First-principles data

When SiCl3I(ads) → SiCl2I(ads) + Cl(ads) on HfSi(210) (Si termination, b < c < a setting) is calculated with optB88-vdW//rev-vdW-DF2 (remark: the same calculation in rev-vdW-DF2 missed its lab check; it probably has a faster way to split; no saddle was found on the path), the E_max(proposed path) − E(gas-phase reactant) is -2.23 eV.

We ran RPBE//rev-vdW-DF2 on the reaction O2* → 2 O* on Mo/N-terminated β-Mo2N(001) (remark: it probably has a faster way to split; no saddle, as the path falls straight to the products; a reactant or product has no intact minimum) and found that its E_max(proposed path) − E(gas-phase reactant) is -2.24 eV.

When the reaction AlH3(N(CH3)3)* → AlH3* + N(CH3)3* on Al-terminated θ-CuAl2(001) precovered with 8.2 Cl per nm² (1.46 nm² cell) is calculated with optB88-vdW//rev-vdW-DF2 (remark: the same calculation in rev-vdW-DF2 missed its lab check on clean surfaces' barriers; the surface itself rearranges; any barrier to entering the layer is left out; no saddle, and the path may rise further), the E_max(proposed path) − E(gas-phase reactant) is -0.80 eV.

We ran RPBE//rev-vdW-DF2 on the elementary step Al(CH3)Cl2* + * → Al(CH3)Cl* + Cl* on Ru(0001) (remark: the path may not begin at the reactant's pose; no saddle, as the path falls straight to the products; the top lies below the separated reactants or products) and found that its E_max(proposed path) − E(gas-phase reactant) is -1.03 eV.

When the elementary step Ir(CH2CHCH2)3* + * → Ir(CH2CHCH2)2(CH2CHCH)* + H* on Ir(111) is calculated with RPBE//rev-vdW-DF2 (remark: the barrier may be too low, as DFT didn't follow the whole path; no saddle, as the path falls straight to the products), the E_max(proposed path) − E(gas-phase reactant) is 1.07 eV.

We ran r2SCAN+rVV10//rev-vdW-DF2 on SiH2Cl2* → SiH2Cl* + Cl* on Si-terminated C54-TiSi2(111) with 17.6 Ti/nm² preadsorbed (simulation cell of 1.36 nm² in the surface plane) (remark: the same calculation in rev-vdW-DF2 missed its lab check on clean surfaces' barriers; the program warned about an electronic state; no saddle, as the path falls straight to the products; a reactant or product has no intact minimum; further bonds break past the saddle) and found that its E_max(proposed path) − E(gas-phase reactant) is -0.63 eV.

We ran RPBE//rev-vdW-DF2 on SiCl2I2(ads) → SiClI2(ads) + Cl(ads) on TiSi(210) (Si termination, b < c < a setting) (remark: it probably has a faster way to split; no saddle was found on the path) and found that its E_max(proposed path) − E(gas-phase reactant) is -0.37 eV.

When the elementary step SiH2Cl2* + * → SiHCl2* + H* on Ni(111) is calculated with rev-vdW-DF2 (remark: this method missed its lab check; it probably has a faster way to split; no saddle, as the path falls straight to the products; a reactant or product has no intact minimum), the E_max(proposed path) − E(gas-phase reactant) is -1.67 eV.